We ran r2SCAN meta-GGA on vacancy-assisted Co migration in zirconium disilicide (space group Cmcm, no. 63) (on Zr's site, paired with a vacancy of Zr, axes c < a < b) (remark: this method missed its lab check) and found that its Ea for diffusion at constant cv is 2.76 eV. When a Si atom (in SiH2; bonded to 2 H, and to 3 W of the surface) of reacted SiH3Cl (split into SiH3 (on W) and Cl (on W)) on adsorbate-free W (110) facet (coverage 0.88 per nm²) is calculated with RPBE ΔSCF on r²SCAN+rVV10 geometries (remark: not checked against measurements; other products may be lower), the vacuum-referenced Si 2p3/2 BE shift (adsorbate-free substrate's work function added) from the gas-phase SiH3Cl value for Si with bonds to 3 H and Cl is -3.46 eV.